DFT results

amorphous Co68Nb18Fe14 by r²SCAN (remark: a learned potential made the glass; some cells are partly ordered) => specific heat capacity in the harmonic approximation at 100 K 0.219 kJ/(kg K), specific heat capacity in the harmonic approximation at 150 K 0.291 kJ/(kg K), specific heat capacity in the harmonic approximation at 200 K 0.327 kJ/(kg K), specific heat capacity in the harmonic approximation at 250 K 0.346 kJ/(kg K), specific heat capacity in the harmonic approximation at 300 K 0.358 kJ/(kg K), specific heat capacity in the harmonic approximation at 400 K 0.370 kJ/(kg K)
non-crystalline indium tin oxide (Sn/(In+Sn) = 0.12) by r2SCAN+rVV10 (remark: a learned potential made the glass; this method failed its lab check; its conductivities tend to be low) => κ_AF(100 K) 0.445 W/m-K, κ_AF(150 K) 0.582 W/m-K, κ_AF(200 K) 0.676 W/m-K, κ_AF(250 K) 0.741 W/m-K, κ_AF(400 K) 0.838 W/m-K, κ_AF(500 K) 0.866 W/m-K